{"compound": "AuScO₂", "space_group": "No. 194", "method": "DFT (PBEsol)", "net magnetic moment [μB per atom]": 0.00}
{"compound": "ScOs₂O₆", "space_group": "No. 14", "method": "r2SCAN meta-GGA", "net magnetic moment [μB per atom]": 0.00}